Task: estimate the MACE-MPA-0 (machine-learned potential) result for AlC₂SnY₆ (No. 225).
Answer: volume per atom 23 Å3/atom

Task: estimate the hybrid DFT (HSE06) result for CoF₆W (No. 148).
Answer: volume per atom 14 Å3/atom

Task: estimate the DFT (r2SCAN) result for Li3SbS4 (I-42m).
Answer: volume per atom 22 Å3/atom

Q: What does hybrid DFT (HSE06) give for AlCuNb₄ (No. 97)?
A: The volume per atom is 17 Å3/atom.

Q: What does SG4 give for GeSi₂Sn₃ (No. 44)?
A: The volume per atom is 27 Å3/atom.

Q: What does PET-MAD-S 1.6 (machine-learned potential) give for AuAgIn3Sn (Pmm2) (at 4.5 GPa)?
A: The volume per atom is 23 Å3/atom.

Task: estimate the MACE-MPA-0 (machine-learned potential) result for MgZn5CdS7 (Cm).
Answer: volume per atom 21 Å3/atom

Q: What does OFR2 give for TaAgCo2 (P4/mmm)?
A: The volume per atom is 14 Å3/atom.